formula  space group  case  theory  remark  result
ScSn3Bi5  P3m1  -  r2SCAN+rVV10  -  density 7.93 g/cm³; energy above competing phases 123 meV/atom; cohesive energy 3.11 eV/atom; states at Fermi level 0.54 per eV per atom
PbFe4PoO9  Pmc2_1, no. 26  -  r2SCAN  -  density 6.35 g/cm³; energy above competing phases 35 meV/atom; cohesive energy 4.76 eV/atom
AgCuPdO2  P2, no. 3  -  r2SCAN  -  largest atomic moment 0.55 μB; magnetisation 0.00 T; size of the spin polarisation at Fermi level 0.00 %
ZnRh2O5  Pmn21  -  r2SCAN  the magnetic order is undecided  magnetic moment 0.04 μB/atom
Fe2ScO2F5  P2_1/c, no. 14  -  r2SCAN+U  -  magnetic moment 0.00 μB/atom
PdHfO4  P2/m  -  r2SCAN  -  formation energy -2.09 eV/atom
Mn2Co2Al3  I4/mmm, no. 139  (110)-oriented surface  r2SCAN  -  surface energy 1.96 J/m2
V12Cu3Ga4AlN4  R3  (0001) surface  r2SCAN  -  surface energy 2.58 J/m2
KVTe2  Cmcm, no. 63  -  r2SCAN  -  density 4.83 g/cm³; energy above competing phases 2 meV/atom; cohesive energy 3.34 eV/atom; states at Fermi level 0.25 per eV per atom
Ca2PtP4  P2_1/c, no. 14  -  r2SCAN  -  magnetic moment 0.00 μB/atom
TiGe2N4  P-3m1, no. 164  -  r2SCAN  -  density 5.16 g/cm³; energy above competing phases 54 meV/atom; cohesive energy 5.14 eV/atom
Sr4CoN3  C2/m, no. 12  -  r2SCAN  -  formation energy -0.61 eV/atom
Ba3Sr2Pb2Te4  R-3m, no. 166  -  optB86b-vdW  -  magnetic moment 0.00 μB/atom
Cu2RuWO6  P-1, no. 2  -  r2SCAN  -  density 6.97 g/cm³; energy above competing phases 68 meV/atom; cohesive energy 5.28 eV/atom
MgZnBeO3  Pmn2_1, no. 31  -  r2SCAN  -  volume 9.1 Å³/atom
SrCa2In2N4  C2/m, no. 12  -  r2SCAN  -  calculated band gap 0.00 eV
Bi2CuAlS5  Cmc2_1, no. 36  -  r2SCAN+rVV10  -  volume 22.3 Å³/atom
MnAl2O5  Cc  -  HSE06  -  Young's modulus in HSE06 347 GPa; shear modulus in HSE06 139 GPa; bulk modulus in HSE06 231 GPa; Young's modulus along the stiffest direction 401 GPa
Ca2Al5F19  P2_1/m, no. 11  -  r2SCAN  -  density 3.29 g/cm³; energy above competing phases 30 meV/atom; cohesive energy 5.42 eV/atom
K3Mg3Mn2Zn7P9  P3m1, no. 156  -  r2SCAN  -  gain of a spin spiral over the lowest collinear order 3.5 meV per magnetic atom
Mn3Se2S  Cmcm  -  r2SCAN+rVV10  -  volume 18.5 Å³/atom
MgTiO2  R-3m, no. 166  -  r2SCAN  -  largest atomic moment 0.82 μB; magnetisation 0.00 T; size of the spin polarisation at Fermi level 0.00 %; lead of parallel spins over the best other order -31 meV per magnetic atom
RuPd3P5  P2_1/c, no. 14  -  r2SCAN+rVV10  -  volume 15.6 Å³/atom
lead disulfide  P-3m1, no. 164  -  r2SCAN+rVV10  -  calculated band gap 0.43 eV